Computed values

Formula & Space group & Theory & Volume [Å³/atom] \\
\hline
monoclinic IrPtSnSiSb & P21 & r²SCAN+rVV10 & 19.2 \\
rhombohedral Mg3Be4CO2N2 & R-3m & r²SCAN & 8.0 \\